Relaxed structures from a DFT study of Cu substituting for Ni at the coincidence interface of Pnma NiSi(010) with Ta-terminated WC-type TaN(0001)

They can include metastable forms and reference structures, such as a clean host or a free molecule. Learned potentials proposed many of the starting structures, and made any amorphous part.

A periodic cell (CuN57Ni71Si72Ta76), relaxed in r2SCAN with the first 58 atoms held:
277
Lattice="5.1101 5.5699 0 -15.3303 11.1397 0 -0.7997 1.3897 23.2833" pbc="T T T"
Ni -5.706 10.782 0.133
Si 3.203 4.311 0.188
Ni 1.537 6.147 0.25
Si -11.714 9.911 0.244
Ni -13.407 11.469 0.21
Si -9.02 13.521 0.212
Ni -1.057 0.913 0.331
Si 0.641 2.353 0.281
Si -1.726 4.547 0.31
Si -9.802 7.371 0.289
Si -7.123 8.72 0.261
Ni -8.191 11.133 0.304
Ni -10.764 12.067 0.304
Ni -5.947 6.6 0.428
Ni -0.877 6.773 0.406
Si -4.217 8.342 0.368
Si -1.801 9.191 0.352
Ni -3.2 11.145 0.428
Ni -3.438 6.082 0.469
Si 0.846 8.458 0.471
N -1.903 2.437 19.924
N 2.139 5.364 19.903
N 0.242 7.666 19.917
N -12.416 11.509 19.925
N -9.488 11.824 19.906
N -6.497 12.125 19.926
N -14.309 13.854 19.919
N -11.359 14.149 19.904
N -8.415 14.457 19.9
N -10.294 16.795 19.917
N -3.801 4.75 19.964
N -0.84 5.051 19.951
N -5.695 7.109 19.98
N -2.747 7.384 19.996
N -10.554 9.184 19.959
N -7.588 9.476 19.951
N -4.634 9.766 19.971
N -1.7 10.045 20.001
N -3.565 12.411 19.983
Ta 1.862 7.042 21.324
Ta -7.904 11.197 21.326
Ta -9.766 13.466 21.331
Ta -0.34 1.745 21.382
Ta 0.819 4.392 21.363
Ta -4.139 6.348 21.449
Ta -1.116 6.737 21.421
Ta -5.986 8.781 21.414
Ta -0.087 9.301 21.376
Ta -4.951 11.445 21.409
Ta -12.706 13.131 21.354
Ta -6.839 13.784 21.362
Ta -11.604 15.769 21.408
Ta -8.736 16.132 21.385
Ta -2.147 4.115 21.474
Ta -7.13 6.185 21.466
Ta -8.928 8.512 21.467
Ta -3.072 9.076 21.471
Ta -10.824 10.837 21.452
Ni -10.801 14.224 1.748
Si -7.133 12.462 1.814
Si -12.505 12.714 1.827
Si -9.955 16.375 1.754
Ni -0.777 3.149 1.948
Ni 1.778 3.718 1.895
Si 0.142 5.346 1.934
Si -9.843 10.754 1.921
Ni -8.217 14.827 1.861
Si 2.619 7.218 1.952
Ni -10.764 8.622 1.972
Ni -3.249 3.9 2.143
Si -4.977 5.386 2.106
Si -7.45 6.959 2.129
Ni -5.747 8.607 2.127
Si -2.353 7.156 2.159
Ni -0.653 8.704 2.224
Ni -8.219 9.207 2.199
Si -4.839 10.792 2.187
Ni -3.184 9.305 2.26
Ni -0.759 0.945 3.455
Si 0.93 2.446 3.55
Si 3.485 4.32 3.452
Ni -13.491 11.403 3.508
Ni -10.902 12.102 3.492
Si -9.214 13.603 3.5
Ni 1.797 5.873 3.619
Si -11.784 9.905 3.57
Ni -8.342 11.415 3.631
Si -1.595 4.415 3.704
Si -9.282 7.987 3.733
Ni -3.312 5.888 3.813
Ni -0.733 6.575 3.757
Si 0.954 8.089 3.785
Si -6.684 9.855 3.805
Ni -5.84 12.065 3.768
Ni -5.861 6.54 3.886
Si -4.203 8.063 3.864
Si -1.589 9.935 3.875
Ni -3.301 11.39 3.868
Ni -10.859 14.212 5.148
Si -10.003 16.395 5.136
Ni -0.61 3.086 5.248
Ni 1.935 3.735 5.218
Si 2.825 7.144 5.239
Si -10.011 10.831 5.226
Si -12.529 12.689 5.158
Ni -8.314 14.884 5.213
Si 0.275 5.272 5.339
Ni -10.894 8.639 5.326
Si -7.476 12.706 5.306
Ni -3.165 3.772 5.422
Ni -8.342 9.296 5.375
Si -4.876 5.266 5.515
Si -7.461 7.124 5.516
Si -2.313 7.149 5.461
Ni -0.622 8.658 5.5
Ni -3.211 9.302 5.534
Si -4.925 10.796 5.483
Ni -5.775 8.63 5.563
Ni -0.691 0.97 6.818
Ni -13.5 11.437 6.829
Si 0.955 2.51 6.929
Ni 1.923 5.867 6.93
Ni -8.483 11.433 6.941
Ni -10.98 12.113 6.884
Si -9.315 13.651 6.879
Si -11.789 15.431 6.88
Si -1.477 4.379 6.988
Ni -0.624 6.554 7.047
Si -9.373 8.017 7.041
Si -11.819 9.91 6.96
Ni -3.225 5.839 7.112
Si 1.061 8.06 7.112
Ni -3.309 11.378 7.137
Ni -5.95 12.112 7.066
Ni -5.846 6.518 7.205
Si -4.158 8.037 7.239
Si -6.835 9.9 7.161
Si -1.598 9.877 7.228
Si -10.017 16.445 8.443
Ni -8.333 14.942 8.53
Ni 1.998 3.71 8.568
Si 3.003 7.073 8.601
Si -10.046 10.904 8.607
Si -12.547 12.647 8.553
Si -7.656 12.734 8.627
Ni -10.839 14.207 8.596
Ni -0.491 3.249 8.659
Ni -3.009 3.758 8.701
Si 0.501 5.399 8.736
Si -2.19 7.04 8.728
Ni -8.464 9.216 8.675
Si -4.946 10.911 8.704
Si -4.808 5.232 8.82
Si -7.534 7.115 8.821
Ni -11.029 8.644 8.774
Ni -0.492 8.6 8.806
Ni -5.851 8.661 8.838
Ni -3.225 9.292 8.905
Ni -13.655 11.482 10.168
Ni 2.284 5.608 10.414
Ni -3.191 5.662 10.418
Ni -5.883 6.56 10.431
Ni -11.111 12.146 10.359
Si 0.855 2.586 10.47
Si -1.117 4.71 10.522
Si -9.792 7.673 10.512
Si -12.065 9.938 10.515
Ni -6.486 11.939 10.508
Si -12.074 14.564 10.498
Si -9.482 14.726 10.486
Ni -1.752 2.467 10.643
Si 4.498 6.007 10.59
Ni 0.122 6.682 10.582
Si -4.193 7.893 10.562
Si -7.363 9.683 10.628
Si -1.465 10.019 10.624
Ni -3.219 11.541 10.577
Si -8.817 12.168 10.643
Si 1.15 8.774 10.665
Ni -9.738 9.94 10.696
Cu -5.005 9.983 10.739
Ni -2.002 7.873 10.777
Ta -12.733 13.173 12.632
Ta 0.721 4.4 12.65
Ta 1.793 6.989 12.7
Ta -13.795 10.524 12.69
Ta -9.75 13.477 12.723
Ta -6.708 13.802 12.661
Ta -11.65 15.831 12.733
Ta -0.353 1.762 12.789
Ta -2.313 4.082 12.761
Ta -7.032 6.112 12.793
Ta -4.106 6.423 12.778
Ta -1.193 6.63 12.778
Ta -8.822 8.506 12.776
Ta -5.965 8.742 12.767
Ta -3.075 9.154 12.753
Ta -0.13 9.323 12.781
Ta -10.805 10.908 12.767
Ta -7.83 11.159 12.785
Ta -4.902 11.487 12.792
N -1.949 2.409 14.191
N 1.02 2.728 14.171
N -3.86 4.76 14.236
N -0.882 5.031 14.204
N 2.087 5.354 14.159
N -8.639 6.83 14.241
N -5.691 7.105 14.245
N -2.77 7.412 14.215
N 0.185 7.663 14.197
N -10.509 9.185 14.18
N -7.538 9.472 14.237
N -4.64 9.772 14.229
N -1.697 10.047 14.245
N -12.425 11.509 14.162
N -9.437 11.817 14.211
N -6.478 12.127 14.209
N -11.365 14.149 14.155
N -8.36 14.456 14.158
N -10.273 16.79 14.186
Ta -0.33 1.738 15.618
Ta -2.224 4.072 15.635
Ta 0.743 4.372 15.592
Ta -1.151 6.71 15.641
Ta 1.813 7.008 15.607
Ta -8.923 8.495 15.647
Ta -10.811 10.838 15.619
Ta -7.844 11.139 15.638
Ta -12.702 13.175 15.585
Ta -9.735 13.477 15.603
Ta -6.77 13.779 15.603
Ta -11.628 15.809 15.602
Ta -8.662 16.111 15.598
Ta -7.054 6.14 15.673
Ta -4.103 6.424 15.661
Ta -5.972 8.783 15.659
Ta -3.028 9.066 15.658
Ta -0.074 9.348 15.651
Ta -4.892 11.427 15.656
N 2.094 5.35 17.041
N -12.426 11.517 17.044
N -14.307 13.861 17.043
N -11.353 14.153 17.036
N -8.388 14.455 17.041
N -10.273 16.787 17.047
N -1.939 2.423 17.06
N -3.827 4.76 17.094
N -0.866 5.053 17.072
N -5.703 7.113 17.11
N -2.754 7.403 17.103
N 0.206 7.693 17.075
N -10.542 9.18 17.067
N -7.58 9.469 17.088
N -4.625 9.757 17.102
N -1.676 10.042 17.11
N -9.466 11.815 17.057
N -6.502 12.118 17.071
N -3.547 12.404 17.104
Ta -0.326 1.744 18.495
Ta -2.207 4.082 18.532
Ta 0.753 4.377 18.495
Ta -1.137 6.714 18.53
Ta 1.831 7.015 18.488
Ta -8.934 8.497 18.541
Ta -5.977 8.779 18.544
Ta -0.061 9.352 18.532
Ta -10.822 10.834 18.515
Ta -7.86 11.133 18.503
Ta -4.9 11.425 18.537
Ta -12.703 13.176 18.482
Ta -9.747 13.476 18.478
Ta -6.783 13.777 18.503
Ta -11.625 15.814 18.49
Ta -8.667 16.111 18.493
Ta -7.055 6.138 18.563
Ta -4.095 6.422 18.555
Ta -3.02 9.063 18.561

A periodic cell (CuN57Ni71Si72Ta76), relaxed in r2SCAN with the first 58 atoms held:
277
Lattice="5.1101 5.5699 0 -15.3303 11.1397 0 -0.7997 1.3897 23.2833" pbc="T T T"
Ni -5.706 10.782 0.133
Si 3.203 4.311 0.188
Ni 1.537 6.147 0.25
Si -11.714 9.911 0.244
Ni -13.407 11.469 0.21
Si -9.02 13.521 0.212
Ni -1.057 0.913 0.331
Si 0.641 2.353 0.281
Si -1.726 4.547 0.31
Si -9.802 7.371 0.289
Si -7.123 8.72 0.261
Ni -8.191 11.133 0.304
Ni -10.764 12.067 0.304
Ni -5.947 6.6 0.428
Ni -0.877 6.773 0.406
Si -4.217 8.342 0.368
Si -1.801 9.191 0.352
Ni -3.2 11.145 0.428
Ni -3.438 6.082 0.469
Si 0.846 8.458 0.471
N -1.903 2.437 19.924
N 2.139 5.364 19.903
N 0.242 7.666 19.917
N -12.416 11.509 19.925
N -9.488 11.824 19.906
N -6.497 12.125 19.926
N -14.309 13.854 19.919
N -11.359 14.149 19.904
N -8.415 14.457 19.9
N -10.294 16.795 19.917
N -3.801 4.75 19.964
N -0.84 5.051 19.951
N -5.695 7.109 19.98
N -2.747 7.384 19.996
N -10.554 9.184 19.959
N -7.588 9.476 19.951
N -4.634 9.766 19.971
N -1.7 10.045 20.001
N -3.565 12.411 19.983
Ta 1.862 7.042 21.324
Ta -7.904 11.197 21.326
Ta -9.766 13.466 21.331
Ta -0.34 1.745 21.382
Ta 0.819 4.392 21.363
Ta -4.139 6.348 21.449
Ta -1.116 6.737 21.421
Ta -5.986 8.781 21.414
Ta -0.087 9.301 21.376
Ta -4.951 11.445 21.409
Ta -12.706 13.131 21.354
Ta -6.839 13.784 21.362
Ta -11.604 15.769 21.408
Ta -8.736 16.132 21.385
Ta -2.147 4.115 21.474
Ta -7.13 6.185 21.466
Ta -8.928 8.512 21.467
Ta -3.072 9.076 21.471
Ta -10.824 10.837 21.452
Ni -10.8 14.223 1.746
Si -7.134 12.461 1.815
Si -12.504 12.712 1.827
Si -9.954 16.374 1.752
Ni -0.775 3.148 1.946
Ni 1.78 3.716 1.895
Si 0.143 5.343 1.932
Si 2.62 7.218 1.95
Si -9.843 10.753 1.921
Ni -8.216 14.825 1.861
Ni -10.764 8.621 1.972
Ni -3.249 3.901 2.141
Si -4.978 5.387 2.106
Si -7.451 6.959 2.128
Ni -5.748 8.605 2.131
Si -2.354 7.159 2.158
Ni -0.654 8.705 2.227
Ni -8.22 9.205 2.2
Si -4.842 10.792 2.187
Ni -3.186 9.305 2.258
Ni -0.758 0.942 3.454
Si 0.932 2.441 3.546
Si 3.488 4.316 3.45
Ni -13.491 11.4 3.507
Ni -10.902 12.1 3.492
Si -9.215 13.601 3.501
Ni 1.799 5.869 3.615
Si -11.784 9.903 3.571
Ni -8.344 11.414 3.631
Si -1.593 4.415 3.7
Si -9.285 7.985 3.734
Ni -3.311 5.889 3.808
Ni -0.731 6.574 3.754
Si 0.962 8.084 3.777
Si -6.685 9.854 3.808
Ni -5.841 12.062 3.77
Ni -5.865 6.541 3.887
Si -4.204 8.065 3.869
Si -1.594 9.936 3.874
Ni -3.305 11.388 3.866
Si -10.004 16.394 5.137
Ni -0.608 3.081 5.242
Ni 1.938 3.73 5.214
Si 2.826 7.14 5.236
Si -10.012 10.831 5.228
Si -12.528 12.684 5.158
Ni -10.86 14.21 5.15
Ni -8.316 14.883 5.214
Si 0.279 5.264 5.33
Ni -10.895 8.638 5.328
Si -7.478 12.705 5.307
Ni -3.161 3.769 5.415
Ni -8.344 9.296 5.374
Si -4.866 5.269 5.508
Si -7.476 7.116 5.524
Si -2.31 7.145 5.46
Ni -0.615 8.651 5.482
Ni -3.214 9.299 5.548
Si -4.925 10.794 5.49
Ni -5.783 8.626 5.568
Ni -0.693 0.969 6.819
Ni -13.501 11.433 6.829
Si 0.958 2.503 6.923
Ni 1.922 5.865 6.928
Ni -8.485 11.432 6.944
Ni -10.982 12.11 6.887
Si -9.317 13.652 6.882
Si -11.791 15.429 6.88
Si -1.474 4.367 6.983
Ni -0.614 6.547 7.032
Si -9.374 8.017 7.044
Si -11.82 9.906 6.963
Ni -3.215 5.833 7.119
Si 1.061 8.066 7.11
Ni -5.952 12.114 7.067
Ni -5.856 6.517 7.197
Si -4.149 7.995 7.219
Si -6.839 9.901 7.161
Si -1.572 9.898 7.178
Ni -3.33 11.376 7.168
Si -10.02 16.444 8.445
Ni -8.335 14.944 8.534
Ni -0.494 3.227 8.65
Ni 1.995 3.703 8.566
Si 2.995 7.067 8.598
Si -10.045 10.903 8.611
Si -12.55 12.641 8.556
Si -7.657 12.737 8.626
Ni -10.843 14.205 8.596
Ni -3.013 3.761 8.709
Si 0.49 5.375 8.722
Ni -8.468 9.209 8.686
Si -4.817 5.231 8.814
Si -2.09 6.907 8.783
Si -7.531 7.12 8.829
Ni -11.029 8.644 8.783
Ni -5.822 8.641 8.791
Ni -0.517 8.613 8.792
Si -5.027 10.953 8.777
Cu -3.2 9.344 8.927
Ni -13.66 11.48 10.174
Ni 2.258 5.614 10.409
Ni -3.22 5.652 10.439
Ni -5.884 6.554 10.414
Ni -11.114 12.145 10.36
Si 0.851 2.581 10.469
Si -1.143 4.693 10.508
Ni 0.07 6.673 10.545
Si -9.77 7.667 10.51
Si -12.06 9.941 10.518
Ni -6.503 11.977 10.519
Si -12.084 14.571 10.496
Si -9.495 14.733 10.49
Ni -1.764 2.463 10.639
Si 4.48 6.003 10.585
Si -4.265 7.955 10.638
Si -7.326 9.706 10.612
Ni -3.204 11.507 10.568
Si -8.825 12.177 10.646
Si 1.128 8.753 10.665
Ni -9.725 9.944 10.698
Si -1.408 10.01 10.663
Ni -2.061 7.882 10.765
Ni -5.064 9.986 10.756
Ta 0.714 4.4 12.646
Ta -12.736 13.173 12.631
Ta 1.784 6.988 12.695
Ta -13.793 10.522 12.691
Ta -9.752 13.478 12.729
Ta -6.711 13.803 12.664
Ta -11.655 15.831 12.73
Ta -0.358 1.758 12.784
Ta -2.31 4.079 12.76
Ta -7.03 6.118 12.788
Ta -4.104 6.422 12.786
Ta -1.199 6.634 12.774
Ta -8.823 8.513 12.777
Ta -5.966 8.753 12.775
Ta -3.069 9.162 12.759
Ta -0.12 9.326 12.795
Ta -10.804 10.907 12.767
Ta -7.834 11.163 12.784
Ta -4.901 11.484 12.771
N -1.951 2.407 14.189
N 1.017 2.728 14.167
N -3.858 4.76 14.243
N -0.885 5.033 14.201
N 2.084 5.352 14.156
N -8.637 6.834 14.238
N -5.69 7.109 14.249
N -2.769 7.415 14.217
N 0.184 7.662 14.2
N -10.508 9.188 14.182
N -7.537 9.475 14.239
N -4.642 9.775 14.224
N -1.695 10.052 14.25
N -12.426 11.509 14.162
N -9.439 11.819 14.213
N -6.477 12.129 14.205
N -11.368 14.15 14.155
N -8.361 14.456 14.162
N -10.275 16.789 14.184
Ta -0.332 1.737 15.615
Ta -2.225 4.072 15.635
Ta 0.741 4.372 15.59
Ta -1.151 6.71 15.64
Ta 1.812 7.007 15.606
Ta -8.922 8.497 15.646
Ta -10.811 10.839 15.621
Ta -7.844 11.14 15.637
Ta -12.703 13.175 15.584
Ta -9.736 13.478 15.605
Ta -6.769 13.779 15.603
Ta -11.629 15.809 15.6
Ta -8.663 16.111 15.598
Ta -7.053 6.143 15.673
Ta -4.102 6.426 15.664
Ta -5.972 8.784 15.661
Ta -3.027 9.069 15.66
Ta -0.074 9.349 15.656
Ta -4.891 11.429 15.651
N 2.093 5.349 17.04
N -12.427 11.518 17.044
N -14.308 13.861 17.042
N -11.354 14.153 17.035
N -8.388 14.456 17.042
N -10.275 16.787 17.046
N -1.94 2.422 17.06
N -3.827 4.761 17.096
N -0.866 5.053 17.072
N -5.703 7.114 17.112
N -2.753 7.404 17.104
N 0.206 7.692 17.076
N -10.542 9.181 17.067
N -7.58 9.471 17.088
N -4.624 9.759 17.102
N -1.676 10.043 17.112
N -9.467 11.815 17.058
N -6.501 12.118 17.07
N -3.547 12.405 17.102
Ta -0.327 1.744 18.494
Ta -2.207 4.082 18.532
Ta 0.753 4.377 18.495
Ta -1.137 6.714 18.53
Ta 1.83 7.014 18.488
Ta -8.934 8.497 18.541
Ta -5.977 8.78 18.544
Ta -0.061 9.352 18.533
Ta -10.822 10.835 18.515
Ta -7.859 11.133 18.502
Ta -4.9 11.426 18.536
Ta -12.703 13.177 18.482
Ta -9.747 13.476 18.478
Ta -6.783 13.777 18.503
Ta -11.626 15.814 18.49
Ta -8.667 16.111 18.493
Ta -7.055 6.139 18.563
Ta -4.095 6.423 18.556
Ta -3.02 9.064 18.562

A periodic cell (CuN57Ni71Si72Ta76), relaxed in r2SCAN with the first 58 atoms held:
277
Lattice="5.1101 5.5699 0 -15.3303 11.1397 0 -0.7997 1.3897 23.2833" pbc="T T T"
Ni -5.706 10.782 0.133
Si 3.203 4.311 0.188
Ni 1.537 6.147 0.25
Si -11.714 9.911 0.244
Ni -13.407 11.469 0.21
Si -9.02 13.521 0.212
Ni -1.057 0.913 0.331
Si 0.641 2.353 0.281
Si -1.726 4.547 0.31
Si -9.802 7.371 0.289
Si -7.123 8.72 0.261
Ni -8.191 11.133 0.304
Ni -10.764 12.067 0.304
Ni -5.947 6.6 0.428
Ni -0.877 6.773 0.406
Si -4.217 8.342 0.368
Si -1.801 9.191 0.352
Ni -3.2 11.145 0.428
Ni -3.438 6.082 0.469
Si 0.846 8.458 0.471
N -1.903 2.437 19.924
N 2.139 5.364 19.903
N 0.242 7.666 19.917
N -12.416 11.509 19.925
N -9.488 11.824 19.906
N -6.497 12.125 19.926
N -14.309 13.854 19.919
N -11.359 14.149 19.904
N -8.415 14.457 19.9
N -10.294 16.795 19.917
N -3.801 4.75 19.964
N -0.84 5.051 19.951
N -5.695 7.109 19.98
N -2.747 7.384 19.996
N -10.554 9.184 19.959
N -7.588 9.476 19.951
N -4.634 9.766 19.971
N -1.7 10.045 20.001
N -3.565 12.411 19.983
Ta 1.862 7.042 21.324
Ta -7.904 11.197 21.326
Ta -9.766 13.466 21.331
Ta -0.34 1.745 21.382
Ta 0.819 4.392 21.363
Ta -4.139 6.348 21.449
Ta -1.116 6.737 21.421
Ta -5.986 8.781 21.414
Ta -0.087 9.301 21.376
Ta -4.951 11.445 21.409
Ta -12.706 13.131 21.354
Ta -6.839 13.784 21.362
Ta -11.604 15.769 21.408
Ta -8.736 16.132 21.385
Ta -2.147 4.115 21.474
Ta -7.13 6.185 21.466
Ta -8.928 8.512 21.467
Ta -3.072 9.076 21.471
Ta -10.824 10.837 21.452
Ni -10.801 14.223 1.746
Si -7.135 12.462 1.813
Si -12.505 12.713 1.827
Si -9.955 16.375 1.753
Ni -0.776 3.148 1.947
Ni 1.779 3.717 1.894
Si 0.142 5.343 1.932
Si -9.842 10.753 1.92
Ni -8.217 14.826 1.861
Si 2.62 7.217 1.951
Ni -10.764 8.621 1.971
Ni -3.249 3.899 2.143
Si -4.977 5.385 2.104
Si -7.45 6.959 2.128
Ni -5.748 8.608 2.127
Si -2.353 7.156 2.157
Ni -0.652 8.702 2.222
Ni -8.218 9.206 2.201
Si -4.84 10.792 2.187
Ni -3.185 9.305 2.261
Ni -0.759 0.944 3.455
Si 0.932 2.444 3.549
Si 3.486 4.319 3.451
Ni -13.491 11.403 3.507
Ni -10.902 12.102 3.49
Si -9.213 13.601 3.501
Ni 1.797 5.871 3.618
Si -11.784 9.905 3.569
Ni -8.343 11.415 3.633
Si -1.593 4.413 3.702
Si -9.286 7.983 3.731
Ni -3.312 5.885 3.809
Ni -0.731 6.572 3.753
Si 0.957 8.086 3.781
Si -6.683 9.853 3.809
Ni -5.843 12.064 3.766
Ni -5.863 6.54 3.886
Si -4.208 8.06 3.861
Si -1.585 9.934 3.87
Ni -3.301 11.39 3.868
Ni -10.859 14.212 5.148
Si -10.001 16.395 5.136
Ni -0.608 3.082 5.244
Ni 1.936 3.734 5.218
Si 2.825 7.142 5.239
Si -10.016 10.835 5.226
Si -12.529 12.688 5.159
Ni -8.312 14.885 5.213
Si 0.276 5.272 5.339
Ni -10.893 8.639 5.328
Si -7.469 12.704 5.312
Ni -3.162 3.768 5.417
Si -2.305 7.143 5.449
Ni -8.349 9.297 5.368
Si -4.878 5.258 5.511
Si -7.462 7.123 5.518
Ni -0.619 8.652 5.494
Ni -3.208 9.305 5.514
Si -4.931 10.799 5.486
Ni -5.776 8.628 5.579
Ni -0.69 0.969 6.817
Ni -13.5 11.438 6.83
Si 0.954 2.512 6.93
Ni 1.923 5.866 6.933
Ni -8.496 11.445 6.94
Ni -10.982 12.113 6.888
Si -9.319 13.659 6.879
Si -11.789 15.431 6.88
Si -1.471 4.371 6.985
Ni -0.625 6.551 7.05
Si -9.371 8.017 7.042
Si -11.819 9.91 6.962
Ni -3.22 5.824 7.1
Si 1.061 8.059 7.111
Si -6.859 9.931 7.132
Ni -3.317 11.364 7.122
Ni -5.945 12.102 7.099
Ni -5.843 6.508 7.209
Si -4.106 8.006 7.187
Si -1.601 9.866 7.223
Si -10.017 16.447 8.444
Ni -8.332 14.947 8.532
Ni 1.997 3.712 8.569
Si 3.006 7.072 8.602
Si -10.044 10.896 8.608
Si -12.548 12.649 8.555
Si -7.664 12.743 8.63
Ni -10.841 14.21 8.597
Ni -0.49 3.252 8.664
Ni -3.007 3.757 8.701
Si 0.501 5.401 8.741
Si -2.208 7.038 8.727
Ni -8.447 9.205 8.684
Si -4.806 5.22 8.812
Si -7.589 7.069 8.821
Ni -11.025 8.639 8.777
Cu -5.843 8.612 8.8
Ni -0.495 8.592 8.806
Si -4.901 10.974 8.786
Ni -3.23 9.27 8.89
Ni -13.655 11.482 10.169
Ni 2.287 5.608 10.416
Ni -3.215 5.665 10.422
Ni -5.876 6.554 10.408
Ni -11.112 12.141 10.357
Si 0.857 2.583 10.47
Si -1.136 4.726 10.517
Si -9.782 7.66 10.519
Si -12.062 9.937 10.516
Ni -6.503 11.962 10.521
Si -12.073 14.565 10.5
Si -9.483 14.728 10.488
Ni -1.749 2.474 10.645
Si 4.499 6.01 10.591
Ni 0.127 6.68 10.588
Si -4.206 7.944 10.626
Si -7.345 9.716 10.642
Si -1.452 10.003 10.625
Ni -3.216 11.499 10.586
Si -8.825 12.171 10.648
Si 1.149 8.773 10.666
Ni -9.731 9.932 10.692
Ni -5.063 9.957 10.733
Ni -2.009 7.86 10.777
Ta 0.72 4.402 12.65
Ta -12.734 13.174 12.633
Ta 1.794 6.99 12.701
Ta -13.796 10.526 12.69
Ta -9.755 13.48 12.726
Ta -6.712 13.801 12.662
Ta -11.652 15.834 12.735
Ta -0.353 1.763 12.79
Ta -2.31 4.082 12.762
Ta -7.027 6.116 12.79
Ta -4.106 6.42 12.783
Ta -1.192 6.632 12.78
Ta -8.824 8.511 12.778
Ta -5.967 8.751 12.769
Ta -3.07 9.159 12.756
Ta -0.127 9.326 12.783
Ta -10.806 10.905 12.767
Ta -7.842 11.167 12.794
Ta -4.907 11.474 12.769
N -1.949 2.41 14.193
N 1.02 2.729 14.172
N -3.858 4.759 14.239
N -0.882 5.032 14.205
N 2.087 5.354 14.16
N -8.639 6.83 14.235
N -5.689 7.107 14.249
N -2.77 7.414 14.216
N 0.186 7.664 14.2
N -10.51 9.186 14.181
N -7.54 9.474 14.239
N -4.643 9.773 14.223
N -1.694 10.05 14.247
N -12.427 11.51 14.162
N -9.442 11.819 14.214
N -6.478 12.128 14.206
N -11.368 14.151 14.157
N -8.363 14.457 14.159
N -10.274 16.79 14.187
Ta -0.331 1.738 15.619
Ta -2.224 4.073 15.636
Ta 0.742 4.373 15.592
Ta -1.15 6.711 15.642
Ta 1.813 7.009 15.608
Ta -8.924 8.495 15.646
Ta -10.812 10.838 15.621
Ta -7.845 11.139 15.639
Ta -4.892 11.428 15.649
Ta -12.703 13.176 15.586
Ta -9.736 13.478 15.605
Ta -6.77 13.779 15.602
Ta -11.628 15.81 15.603
Ta -8.663 16.111 15.598
Ta -7.054 6.142 15.671
Ta -4.102 6.425 15.662
Ta -5.972 8.783 15.66
Ta -3.027 9.068 15.658
Ta -0.074 9.35 15.652
N 2.094 5.35 17.042
N -12.426 11.517 17.045
N -14.307 13.862 17.044
N -11.354 14.153 17.037
N -8.388 14.456 17.042
N -10.274 16.788 17.048
N -1.939 2.423 17.061
N -3.827 4.761 17.096
N -0.866 5.054 17.073
N -5.704 7.114 17.111
N -2.754 7.404 17.104
N 0.206 7.694 17.076
N -10.542 9.18 17.067
N -7.581 9.469 17.088
N -4.625 9.759 17.101
N -1.676 10.043 17.11
N -9.467 11.815 17.058
N -6.502 12.118 17.07
N -3.547 12.404 17.102
Ta -0.326 1.744 18.495
Ta -2.207 4.082 18.532
Ta 0.753 4.377 18.496
Ta -1.137 6.715 18.531
Ta 1.83 7.015 18.489
Ta -8.934 8.497 18.541
Ta -5.977 8.779 18.544
Ta -0.061 9.353 18.533
Ta -10.822 10.834 18.515
Ta -7.86 11.133 18.503
Ta -4.9 11.425 18.535
Ta -12.703 13.177 18.483
Ta -9.747 13.476 18.478
Ta -6.783 13.777 18.503
Ta -11.625 15.814 18.491
Ta -8.667 16.111 18.493
Ta -7.055 6.139 18.562
Ta -4.095 6.423 18.556
Ta -3.02 9.064 18.561
